DFT results

Q: What does DFT-r2SCAN give for Ba3CeRe2N8 (P-3m1)?
A: The electron mass (in the ab plane) is 26 m_e.